Sn2Si2CGe3 (space group Cmm2) (+3% shear strain between [001] and [010]) was studied in r2SCAN meta-GGA, where its mean nearest-neighbour (NN) spacing equals 2.231 Å, its shortest Sn–neighbor distance in the first coordination shell equals 2.296 Å and its maximum distance from Sn to its first-shell neighbors equals 2.599 Å.

Within DFT (PBEsol), orthorhombic Co5Cu2Al7 (space group Cmmm, #65) is found to have a ΔHf of -0.47 eV atom⁻¹.

monoclinic MgCdSn4O6 (space group Pm, #6) was studied in DFT (PBEsol), where its V/N equals 17.4 A^3/atom.

tetragonal ZnCd4Se5 (space group I-4, #82) was studied in DFT (PBEsol), where its V/N equals 26.9 A^3/atom.

Within LAK, rhombohedral Ag2MnWO6 (space group R3, #146) is found to have a magnetic moment of 0.30 Bohr magnetons per atom.

tetragonal ZrPt2Ni (space group I4/mmm, #139) was studied in PET-OMat-S (machine-learned potential) (remark: without LO-TO splitting), where its maximum zone-center phonon frequency (no LO-TO splitting) equals 193 cm-1.

Within MGGAC, Hg2ZnTe3 (space group P-3m1) (remark: doubtful) is found to have a density of states within about 0.2 eV of the Fermi energy of 0.480 states/eV per atom.

cubic Ba2ScAuO6 (space group Fm-3m, #225) was studied in MACE-MPA-0 (machine-learned potential), where its lowest q = 0 optical phonon frequency ν_opt (minus sign if imaginary) equals 102.9 cm-1.